## Pd$_{3}$Ag(0001) (P6$_{3}$/mmc, no. 194), film thickness 9.1 Å
r2SCAN+rVV10 results
average DOS within approximately ±0.2 eV of the Fermi level: 1.209 states/eV per atom

## NbRu$_{3}$Al$_{2}$ (P4/mmm, no. 123), neutral $\mathrm{V_{Al}}$ center, 24-atom supercell, elemental reference states
r2SCAN+SOC results
defect formation enthalpy ΔH$_{f}$: 4.5 eV

## PdCr$_{2}$Te$_{4}$ (I4$_{1}$/amd, no. 141), neutral $\mathrm{V_{Cr}}$ center, supercell size: 28 atoms
PBEsol+DMFT results
maximum long-time d-shell magnetic moment in the paramagnetic phase: 3.420 μ_B
largest instantaneous d-electron local moment: 3.632 μ_B

## Na$_{12}$P$_{4}$SbSe$_{15}$ (R3m, no. 160)
r²SCAN results
cell parameter a: 10.24 Å
cell parameter along the c axis: 26.21 Å

## InSnBr$_{3}$ (R$\bar{3}$, no. 148)
WC results
calculated band gap: 1.8 eV

## BaPtAuBiSb(010) (P2$_{1}$/m, no. 11), film thickness 4.8 Å
HSE06 results
remark: doubtful: it includes the strain energy of another functional's geometry
specific surface energy: 0.5 J/m^2

## RbAu$_{2}$AsS$_{4}$(100) (I222, no. 23), film thickness 9.3 Å
HSE06 results
calculated band gap: 2.2 eV

## Co$_{2}$Ag$_{2}$Cu$_{3}$ (C2/m, no. 12)
EAM (force field) results
remark: doubtful: it relaxed to a cell whose proportions differ from the given one's by over 8%
lowest zone-centre optic mode frequency (negative when imaginary): 98.13 cm-1

## Ag$_{6}$TaNbTe$_{8}$ (P$\bar{4}$m2, no. 115), $\mathrm{Pb_{Ag}}$ center (site 1 of 3), 1 out of 12
PBEsol+DMFT results
maximum long-time d-shell magnetic moment in the paramagnetic phase: 0.481 μ_B
largest instantaneous d-electron local moment: 1.781 μ_B

## Fe8Ir (I4/mmm)
r²SCAN results
cell parameter a: 8.694 Å
cell parameter along the c axis: 2.895 Å
crystal density: 9.698 g cm⁻³
mean distance to the closest neighbouring atom: 2.473 Å
min. internuclear distance: 2.442 Å

## SrAl2S4 (I422)
HSE06 results
calculated band gap: 5.0 eV

## AuAg$_{5}$In$_{2}$ (Pbam, no. 55), neutral $\mathrm{In_{Ag}}$ center (site 2 of 3), supercell size: 32 atoms
r2SCAN+D3(BJ)-ATM results
average DOS within approximately ±0.4 eV of the Fermi level: 0.280 states/eV per atom